Computed values

At the r2SCAN+rVV10 level, SiH2(NHtBu)2 adsorbed on α-cristobalite SiO2(101) with 4.9 Si-CH3 per nm² (associative (non-dissociative) adsorption at 0.61 nm⁻²) shows a shortest nonbonded H···O distance between adsorbate H and surface O of 2.51 angstrom, a largest change in Si-N bond length on adsorption of -0.013 angstrom and a largest change in Si-H bond length on adsorption of 0.010 angstrom.
According to r2SCAN+rVV10, vinyltrimethylsilane adsorbed on hydroxylated α-Al2O3(0001), with 15.3 bridging OH per nm² (coverage 0.73 per nm², intact) has a shortest nonbonded H···O distance between adsorbate H and surface O of 2.32 angstrom.